Calculated properties

Within r²SCAN+U, ZnCrO(PO$_4$) in C2/c is found to have a ΔH$_f$ of -2.27 eV atom⁻¹.

Within r2SCAN, Mg3CoPd2In3 in P-62m is found to have a number of electrons in occupied 5p states per In atom of 2.7 and an indium 5p band centre (filled states only, Fermi level at zero) of -3.09 eV.